First-principles data

| Formula | Symmetry | System | Method | Remark | Result |
|---|---|---|---|---|---|
| Al2SbBi | P-4m2, No. 115 | fixed Ga2SbBi cell | r²SCAN | - | mean nearest-neighbor separation 2.692 Å; mean bond length between the Al site and its 4 nearest neighbours 2.703 Å |
| NbMo6 | R-3m | +2.4% biaxial strain in the (0001) plane, other dimensions held | HLE17 | - | DOS within ~0.2 eV of EF 0.631 states/eV per atom |
| intermetallic CsZnBi | P4/nmm, No. 129 | - | LDA | - | lowest zone-center optical phonon frequency (negative if imaginary) 15.62 cm-1 |
| vanadium niobium molybdenum carbide V2Nb3MoC4 | P3m1, No. 156 | - | PBEsol | - | net magnetic moment μ 0.04 μB per atom |
| C10Cl8 | P21/c, No. 14 | - | rVV10 | - | ΔHf -0.12 eV/atom |
| Hf2ZrSiO8 | P-42m, No. 111 | fixed Hf2ZrTiO8 cell | PBEsol | - | conduction-band effective mass 1.96 mₑ |
| Ti4W5 | P-3m1 | -1% biaxial strain in the (10-10) plane | PET-OMAD-S (machine-learned potential) | - | E(ε) − E(0) 1.932 meV atom⁻¹; ⟨σ∥⟩ (tension positive) -1.979 GPa |
| intermetallic CoCu5 | P4/mmm, No. 123 | - | EAM (force field) | - | bulk elastic modulus 133 GPa |
| intermetallic WRu2Al6 | Fmmm, No. 69 | - | PBEsol | - | D_calc 7.084 g/cm^3; mean nearest-neighbor separation 2.589 Å; a 4.497 Å; length of lattice vector b 8.461 Å; lattice parameter c 13.50 Å; mean bond length between the W site and its 14 nearest neighbours 2.830 Å |
| intermetallic V2CrRh9 | P4/mmm, No. 123 | fixed V2CrCo9 cell | PBEsol | - | bulk elastic modulus 805 GPa |
| intermetallic Nb5Mn4Ru | P4/mmm, No. 123 | +3% equibiaxial strain in (001) | OFR2 | doubtful: the average over energy may be far from the value at the Fermi level itself, and can even change the other way | DOS within ~0.2 eV of EF 0.505 states/eV per atom |
| corundum-type Mg4Ta2O9 | - | -0.75% equibiaxial strain in (0001) | HSE06 | - | computed smallest valence-to-conduction band gap at the same k-point 6.051 eV; E(ε) − E(0) 1.497 meV atom⁻¹; ⟨σ∥⟩ (tension positive) -2.845 GPa |